DD-PBE0 on HSE06 geometries run on zinc-blende gallium arsenide, complex of interstitial H and Si on the Ga site, charge +1, spin 1/2, about C3v symmetry, nucleus: As with 1 H at 1.86 Å and 3 Ga at 2.43 Å, with the most spin (remark: this charge is never the stable one) finished: ⁷⁵As nuclear quadrupole coupling constant = 98.5 MHz, integrated spin magnetization in the atom's Voronoi volume = 0.431 electrons
r2SCAN on HSE06 geometries run on diamond-cubic germanium, As–vacancy pair, at the measured lattice, charge 0, spin 1/2, about Cs symmetry, nucleus: As with 3 Ge at 2.48 Å, part of the defect, 3.62 Å from the atom with the most spin (remark: probably depends on the cell's size; sensitive to the k-mesh) finished: ⁷⁵As nuclear quadrupole coupling constant = -71.0 MHz, integrated spin magnetization in the atom's Voronoi volume = 0.004 electrons